{"compound": "orthorhombic antipolar ZrO2 (space group No. 61, Pbca) containing calcium on 3.12% of its cation sites and charge-balancing oxygen vacancies on 1.56% of its O sites", "system": "clamped to the polar phase's (001) plane at -3% biaxial strain, in its own lowest orientation, one quasi-random Zr31CaO63 cell", "method": "LDA", "remark": "not checked against measurements", "min(a_pc, b_pc, c_pc) [Å]": 4.869, "intermediate pseudocubic lattice parameter [Å]": 5.058, "largest of the three pseudocubic cell lengths [Å]": 5.266}